rev-vdW-DF2 run on HCOO adsorbed on Ru(10-15) precovered with 1.2 chd per nm², 1.69 nm² cell, chd: 1,3-cyclohexadiene (remark: this method missed its lab check on clean surfaces; the clean surface's cell may differ in width) finished: E_ads − E_ads(clean surface), positive if weaker = 0.16 eV
optB88-vdW//rev-vdW-DF2 run on SiHCl2 adsorbate on RhSi(011) in the MnP structure type (axis setting b < a < c), Si-terminated and precovered with 12.6 Si atoms per nm², lateral cell area: 1.58 nm² (remark: the same calculation in rev-vdW-DF2 missed its lab check on clean surfaces; an adsorbed state may be short-lived; the search may have missed a lower arrangement of the layer) finished: E_ads − E_ads(clean surface), positive if weaker = 0.48 eV
RPBE//rev-vdW-DF2 run on H2* on Ni/Si-terminated NiSi(111) with 1.9 EtCp/nm², lateral cell area: 1.54 nm² (remark: the same calculation in rev-vdW-DF2 missed its lab check on clean surfaces; the clean surface's cell may differ in width) finished: E_ads − E_ads(clean surface), positive if weaker = 0.00 eV
optB88-vdW//rev-vdW-DF2 run on Ta(CH3)3Cl2/Al-terminated Al3Ta(110) with an Ta precoverage of 17.9 nm⁻², lateral cell area: 1.4 nm² (remark: the same calculation in rev-vdW-DF2 missed its lab check on clean surfaces; it may split as it lands; it binds differently on the clean surface) finished: E_ads − E_ads(clean surface), positive if weaker = -4.68 eV